Computed values

tetragonal RbIn<sub>4</sub>I<sub>5</sub> (space group I4/m), biaxially strained by +2.25% in the (001) plane, cell otherwise fixed | HSE06 hybrid DFT | calculated E<sub>g</sub>^dir: 2.565 eV | E<sub>strain</sub>: 4.290 meV per atom | average of the two in-plane principal stresses (tension taken as positive): 0.614 GPa
monoclinic AlVO<sub>4</sub> (space group P2/c) | HSE12s | calculated E<sub>g</sub>^dir: 3.191 eV
Mg2PbSiSb4 (space group I-4) | HSE06 hybrid DFT | calculated E<sub>g</sub>^dir: 0.855 eV | direction-averaged hole mass m<sub>h</sub> (harmonic mean): 0.155 mₑ
cubic Mg<sub>3</sub>HgS<sub>4</sub> (space group P-43m) | HSE06 hybrid DFT | calculated E<sub>g</sub>^dir: 2.880 eV
tetragonal Fr<sub>2</sub>SnCl<sub>4</sub> (space group I4/mmm) | HSE06 hybrid DFT | calculated E<sub>g</sub>^dir: 2.121 eV
LiCu2PSe4 (space group I-42m) | HSE06 hybrid DFT | calculated E<sub>g</sub>^dir: 2.057 eV
CdI2-type SiS<sub>2</sub>, uniaxial strain ∥ [11-20]: +0.5% | r²SCAN+D3(BJ) | calculated E<sub>g</sub>^dir: 2.330 eV
orthorhombic Ba<sub>3</sub>Ca<sub>4</sub>O<sub>7</sub> (space group Immm) | r2SCAN meta-GGA | calculated E<sub>g</sub>^dir: 2.737 eV
rhombohedral Mg<sub>2</sub>Pb<sub>3</sub>S<sub>5</sub> (space group R-3m), +2% uniaxial deformation along [1-100], cell otherwise fixed | HSE06 hybrid DFT | calculated E<sub>g</sub>^dir: 1.382 eV | E<sub>strain</sub>: 2.668 meV per atom | uniaxial stress (+ tensile, − compressive): 1.827 GPa
trigonal Mg<sub>4</sub>CdZnO<sub>6</sub> (space group P-3m1), -2.4% uniaxial deformation along [0001], cell otherwise fixed | r2SCAN meta-GGA | calculated E<sub>g</sub>^dir: 3.019 eV
rhombohedral MgPb<sub>5</sub>ZnTe<sub>7</sub> (space group R3m) | HSEsol | calculated E<sub>g</sub>^dir: 1.393 eV
InGaAl2O6 (indium gallium aluminum oxide) (space group R3m) | evGW@r²SCAN | calculated E<sub>g</sub>^dir: 5.050 eV